Computed values

Calculations on a Zn atom (bonded to 4 O; 3.39 Å from the defect) at an O vacancy (charge 0; the missing O was bonded to 1 Ga and 3 Zn; nearest metals Ga at 1.4 Å, Zn at 1.7 Å, Zn at 2.0 Å, Zn at 2.3 Å and Zn at 3.4 Å) in amorphous Ga-Zn oxide (Ga:Zn = 1:5) with DFT (r2SCAN) (remark: not checked against measurements; a learned potential made the glass; with the core hole its sign may differ) yield an initial-state Zn 1s binding-energy shift (relative to its element's mean in the defect-free film) of 0.03 eV and an initial-state Zn 1s binding-energy shift (relative to the same atom without the defect) of 0.42 eV. With HSE06 on r²SCAN geometries, we obtain for a Ga atom (bonded to 4 O; 3.07 Å from the defect) at interstitial H (charge -1; as H on metal; nearest metals Zn at 1.6 Å, Zn at 1.8 Å, Ga at 3.1 Å, Ga at 3.1 Å and Zn at 3.3 Å) in amorphous GaZnO_x (Ga/Zn = 1/1) (remark: such values missed their lab check; a learned potential made the glass; usually not the lowest form at this charge; the sign means little, as η is near 1) a quadrupole coupling C_Q of ⁷¹Ga of 16.1 MHz. Calculations on the reaction Mo(CH2CHCH2)Cp(CO)2* + O* → Mo(CH2CHCH)Cp(CO)2* + OH* on Mo(110) precovered with 4.6 O per nm² (1.75 nm² cell) with RPBE//rev-vdW-DF2 yield an activation barrier from the separately adsorbed reactants of 1.65 eV. Calculations on the band of the umbrella of CH3 bonded to Al (one mode per cell) at the reacting site after the step AlMe2* → AlMe* + Me* (earlier: AlMe3 monomer dissociates at its bond to Me) on uncovered amorphous InGaZnO<sub>4</sub> (cell area 1.2 nm²) with DFT (PBEsol) (remark: not checked against measurements; one small patch, and a learned potential made the glass; the product may have lower forms) yield an infrared intensity (per cell, field normal to the surface) of 7.3 km/mol. With hybrid DFT (HSE06), we obtain for interstitial H in a non-crystalline In-Al-Zn mixed oxide (In:Al:Zn = 3:1:2 by moles of metal) (structure 1, 154 atoms per cell, E<sub>F</sub> = E<sub>C</sub>, μ = ½E(H<sub>2</sub>)) (remark: a learned potential made the glass; not checked against measurements) a formation energy at the most stable site (charge +1) of -1.07 eV and a formation energy at the most stable site (charge -1, counting only the hydride at -1) of 0.70 eV. With rev-vdW-DF2 on r²SCAN+rVV10 geometries, we obtain for the reaction As-As + H2 → As-H + H-As of one molecule with one As-As bond in amorphous As2Se3 (at one 2.54 Å bond picked for a low product, with the attacked As bonded to 2 Se and 1 As, and the leaving As to 2 Se and 1 As at angles of 84° and 114° to the bond) (remark: barely checked against measurements; a learned potential made the glass; probably about 0.2 eV too low, to judge by coupled cluster on molecules; a higher saddle may lie on the way) a transition-state energy (relative to the free gas and the empty glass) of 1.62 eV and an activation barrier (from the molecule's lowest state beside the bond) of 1.58 eV. With hybrid DFT (HSE06), we obtain for a near-interface arsenic vacancy in the Al<sub>2</sub>O<sub>3</sub>/Ga-terminated GaAs(001) stack (distance into GaAs from interface 1: 1.7 Å (upper cation-terminated (001) face of GaAs, Al<sub>2</sub>O<sub>3</sub> overlayer)) (remark: one site in one model; a metastable level; the defect moves or rebonds away from this site; includes a wider rearrangement of the stack; a lower state of another sort isn't counted; this method missed its lab check) a transition level above valence band of GaAs (+1/0) of 0.91 eV. With harmonic transition-state theory on optB88-vdW//rev-vdW-DF2, we obtain for the conversion of surface-bound N<sub>2</sub>H<sub>4</sub> to surface-bound NH<sub>2</sub>NH and one H adatom on Ir(111) with acac preadsorbed at an areal density of 3.1 nm⁻² (1.61 nm² cell, acac: acetylacetonate) (remark: the same calculation in rev-vdW-DF2 missed its lab check on clean surfaces' barriers; the layer rearranges into a higher form than its reference, and a lower one may exist; the layer has a lower arrangement that the search missed; the barrier may be too high, as the path starts above the reactants' lowest state; the search may have missed a lower arrangement of the layer) a log10 of the forward rate constant in s⁻¹ (200 °C) of 4.6, a log10 of the forward rate constant in s⁻¹ (300 °C) of 6.1 and a log10 of the forward rate constant in s⁻¹ (400 °C) of 7.2. With r²SCAN with HSE06 band edges, we obtain for bismuth incorporated on the aluminum sublattice in cubic aluminum phosphide a highest stable charge of 2 e and a lowest stable charge of 0.00 e. Calculations on arsenic incorporated on the nitrogen sublattice paired with the nitrogen vacancy in α-gallium nitride (M<sub>tot</sub> = 0 μ_B at q = +3, M<sub>tot</sub> = 1 μ_B at q = +2, metastable state at q = +2) with DD-r²SCAN (remark: one charge is never the lowest (negative U); such barriers missed their lab check, and real ones can be far lower) yield a Marcus capture barrier (electron capture at charge +3) of 1.17 eV, a classical capture barrier from the configuration-coordinate curves (hole capture at charge +2) of 0.00 eV and a Marcus capture barrier (hole capture at charge +2) of 0.00 eV. Calculations on lithium incorporated on the aluminum sublattice paired with sulfur incorporated on the nitrogen sublattice in wurtzite aluminum nitride (P6<sub>3</sub>mc) (lowest-energy configuration for each charge state) with DD-r²SCAN (remark: not checked against measurements) yield a relaxation volume (charge -1, Fermi level at the valence band top) of 12.8 Å³, a relaxation volume (charge -1, Fermi level at the conduction band bottom) of 5.8 Å³, a slope of the formation energy with tensile biaxial strain in the (001) plane (charge -1, Fermi level at the valence band top) of -377 meV/%, a slope of the formation energy with tensile strain under uniaxial stress along [100] (charge -1, Fermi level at the valence band top, minimum over orientations) of -141 meV/% and a slope of the formation energy with tensile strain under uniaxial stress along [100] (charge -1, Fermi level at the valence band top, maximum over orientations) of -131 meV/%. Calculations on one Kr atom in amorphous Si:H at 10 at.% H concentration (cell composition H<sub>12</sub>Si<sub>108</sub>) (at one cell's bottleneck, in a ring of 8 Si atoms, centred 2.17 Å from the nearest atom of the undisturbed glass, closest contact Kr to Si 2.82 Å, at the transition state) with r²SCAN+rVV10 (remark: a learned potential made the glass; bonds of the glass change; a lower path may be missing) yield a harmonic wavenumber of the guest with the glass held still (highest mode) of 180 cm-1 and a harmonic wavenumber of the guest with the glass held still (2nd highest mode) of 180 cm-1.